Simulation summary

We ran RPBE ΔSCF on r2SCAN+rVV10 geometries on a surface Ti atom (bonded to 6 N, and to N of the adsorbate; 0.8 Å below the adsorbate-free surface's top heavy atom) beside adsorbed atomic N on (111) surface of TiN with a full NH overlayer where the next nitrogen layer would lie (coverage 1.08 per nm²) (remark: its lab check passed, but had no case like this; an idealized termination; its calibration, in a metal, may not carry over; a bond of the surface opens) and found that its EB(Ti 2p3/2) (EF = 0, calibrated to one experimental line) is 454.90 eV. We ran PBEsol ΔSCF on r2SCAN+rVV10 geometries on a surface Ti atom (bonded to 5 O, and to F of the adsorbate; 0.5 Å below the adsorbate-free surface's top heavy atom; one of 2 alike) beside reacted NF3 (split into NO (with O from the slab, with no bond to the surface) and 3 × F (on Ti)) on bare anatase TiO2(101) (coverage 0.86 per nm²) (remark: its lab check passed, but had no case like this; its calibration, in a metal, may not carry over; other products may be lower; less sure for a transition metal in a compound) and found that its Ti 2p3/2 binding energy (referenced to the vacuum level of the adsorbate-free surface, calibrated to one measured line) is 463.25 eV.